Calculated properties

r2SCAN meta-GGA predicts that SrInPbH (P6_3mc) has a ρ_calc of 6.33 g cm⁻³ and a cohesive energy of 2.76 eV/atom.

r2SCAN+U predicts that elpasolite-type K2LiFeF6 (Fm-3m) has a net spin moment of 0.0 Bohr magnetons per atom.

r2SCAN meta-GGA gives silver diphosphide (AgP2) (P2_1/c) a DOS effective mass of electrons m_de of 0.70 m_0, a lightest principal electron mass of 0.44 m_0, a heaviest principal electron mass of 0.49 m_0, an interband spacing to the next-higher band at the electron band edge of 0.45 eV, a m*_DOS,h of 0.50 m_0 and a minimum eigenvalue of the hole effective-mass tensor of 0.24 m_0.

DFT (PBEsol) predicts that SrCaNi2P2 (P6_3/mmc) has a resistivity of a square wire of width 8 nm at 300 K of 18.9 μΩ-cm.

HSE06 hybrid DFT gives cadmium oxide (CdO) (P4_2/mnm) a calculated band gap of 1.1 eV. Experimentally, CdO (rocksalt, Fm-3m) has a band gap of 0.84 eV (300 K, indirect).

r2SCAN meta-GGA gives CaGaAl (Pnma) a photon-energy span of the hyperbolic band of 0.00 eV, a C* of 4, a lightness index L* of 81, a CIELAB a* of -2, a b* value of -4 and a minimum plasma energy over polarizations of 2.10 eV.

HSE06+D3 gives NaZnAs (Pnma) a net spin moment of 0.0 Bohr magnetons per atom.

phonons alone in PBEsol, at 300 K gives Pd3In4 (P4/mmm) an electron mean free path at 300 K of 8.2 nm.

r2SCAN meta-GGA gives CaMgPt (Pnma) a formation energy per atom of -0.9 eV/atom.

DFT (PBEsol) gives antiperovskite Ti3InN a net spin moment of 0.0 Bohr magnetons per atom.

r2SCAN+rVV10 gives PtWO4 (Cmmm) a net spin moment of 0.0 Bohr magnetons per atom.

r2SCAN meta-GGA gives RbZnP (P63/mmc) a formation energy per atom of -0.6 eV/atom.